Computed values

* Sc2GaAl2N5 (space group R-3m): PET-MAD-S 1.6 (machine-learned potential) elastic constant C44 130.1 GPa, Poisson's ratio (Hill) 0.228
* orthorhombic BaCaZnP2 (space group Cmc21): PET-OMat-S (machine-learned potential) volume per atom 25.3 Å³ per atom
* monoclinic NbVMo8Si6 (space group C2), neutral Nb(Mo), 32-atom cell: HSE06 D(E) averaged from about 0.4 eV below to about 0.4 eV above EF 0.466 states/eV per atom
* tetragonal Ti4N5 (100) (space group I4/m), 6.6 Å film: optB88-vdW (remark: doubtful: it includes the strain energy of another functional's geometry) surface energy 1.81 J m-2
* trigonal Nb4V2Mo3 (10-10) (space group P-3m1), 7.8 Å film: PBEsol D(E) averaged from about 0.2 eV below to about 0.2 eV above EF 1.119 states/eV per atom
* ZrNi2Si2 (space group I4/mmm): HSE12 D(E) averaged from about 0.4 eV below to about 0.4 eV above EF 0.344 states/eV per atom
* BaCu2Si (space group Pmmn), (100) surface, 12.5 Å film: PBEsol WF 3.07 eV
* hexagonal Co3Si (space group P63/mmc): PBEsol+SOC D(E) averaged from about 0.4 eV below to about 0.4 eV above EF 1.366 states/eV per atom